{"compound": "NiSc₂TiO₆", "space_group": "R3, #146", "method": "r2SCAN+U and HSE06", "effective e33 along the optimum direction [C/m²]": 1.56, "maximum longitudinal piezoelectric strain coefficient [pC/N]": 6.4, "maximum shear piezoelectric charge constant [pC/N]": 5.3, "hydrostatic d coefficient magnitude [pC/N]": 5.6, "largest longitudinal open-circuit electric field per unit uniaxial stress [mV m/N]": 34.8, "max. thickness-mode k² [%]": 5.1}
{"compound": "BaSrMgWO₆", "space_group": "F4̄3m, #216", "method": "r2SCAN", "effective e33 along the optimum direction [C/m²]": 0.50, "maximum longitudinal piezoelectric strain coefficient [pC/N]": 2.6, "maximum shear piezoelectric charge constant [pC/N]": 4.5, "hydrostatic d coefficient magnitude [pC/N]": 0.0, "largest longitudinal open-circuit electric field per unit uniaxial stress [mV m/N]": 11.4, "max. thickness-mode k² [%]": 0.4}
{"compound": "Er₃GaS₆", "space_group": "Cmc2₁, #36", "method": "r2SCAN", "effective e33 along the optimum direction [C/m²]": 0.14, "maximum longitudinal piezoelectric strain coefficient [pC/N]": 1.6, "maximum shear piezoelectric charge constant [pC/N]": 2.8, "hydrostatic d coefficient magnitude [pC/N]": 0.9, "largest longitudinal open-circuit electric field per unit uniaxial stress [mV m/N]": 13.9, "max. thickness-mode k² [%]": 0.1}
{"compound": "langasite-type Ba₃Zn₃(TeO₆)(PO₄)₂", "method": "r2SCAN", "effective e33 along the optimum direction [C/m²]": 0.45, "maximum longitudinal piezoelectric strain coefficient [pC/N]": 7.4, "maximum shear piezoelectric charge constant [pC/N]": 14.9, "hydrostatic d coefficient magnitude [pC/N]": 0.0, "largest longitudinal open-circuit electric field per unit uniaxial stress [mV m/N]": 72.1, "max. thickness-mode k² [%]": 1.8}
{"compound": "NaMg₄(AsO₄)₃", "space_group": "I4̄2d, #122", "method": "r2SCAN", "effective e33 along the optimum direction [C/m²]": 0.18, "maximum longitudinal piezoelectric strain coefficient [pC/N]": 1.2, "maximum shear piezoelectric charge constant [pC/N]": 2.3, "hydrostatic d coefficient magnitude [pC/N]": 0.0, "largest longitudinal open-circuit electric field per unit uniaxial stress [mV m/N]": 18.4, "max. thickness-mode k² [%]": 0.2}
{"compound": "CuFeAlO₄", "space_group": "P2₁, #4", "method": "r2SCAN+U and HSE06", "effective e33 along the optimum direction [C/m²]": 0.08, "maximum longitudinal piezoelectric strain coefficient [pC/N]": 0.5, "maximum shear piezoelectric charge constant [pC/N]": 1.7, "hydrostatic d coefficient magnitude [pC/N]": 0.2, "largest longitudinal open-circuit electric field per unit uniaxial stress [mV m/N]": 5.3, "max. thickness-mode k² [%]": 0.0}
{"compound": "In₇Te₁₀", "space_group": "R32, #155", "method": "r2SCAN+rVV10 and r2SCAN", "effective e33 along the optimum direction [C/m²]": 0.07, "maximum longitudinal piezoelectric strain coefficient [pC/N]": 3.0, "maximum shear piezoelectric charge constant [pC/N]": 6.2, "hydrostatic d coefficient magnitude [pC/N]": 0.0, "largest longitudinal open-circuit electric field per unit uniaxial stress [mV m/N]": 30.2, "max. thickness-mode k² [%]": 0.1}
{"compound": "indium metaphosphate", "space_group": "Cc, #9", "method": "r2SCAN", "effective e33 along the optimum direction [C/m²]": 0.29, "maximum longitudinal piezoelectric strain coefficient [pC/N]": 5.3, "maximum shear piezoelectric charge constant [pC/N]": 6.7, "hydrostatic d coefficient magnitude [pC/N]": 3.6, "largest longitudinal open-circuit electric field per unit uniaxial stress [mV m/N]": 109, "max. thickness-mode k² [%]": 2.7}